DFT results

* YPtAg2 (No. 139), neutral Ag vacancy, 36-atom cell: DFT (r2SCAN) average nearest-neighbor outward relaxation at the defect site -0.028 Å, largest atomic shift in the host crystal 0.111 Å
* Ti3N (No. 167), (10-10) surface plane, 7.3 Å film: DFT (r2SCAN) surface energy per unit area 2.5 J/m²